r²SCAN+rVV10 run on Al1 In11 Mn1 Sb24 Sn6 Zn5 [P1] finished: maximum atomic magnetic moment μ_max = 4.27 μB, spontaneous magnetization = 0.00 T, E(lowest non-FM order) − E(FM) = -4 meV per magnetic atom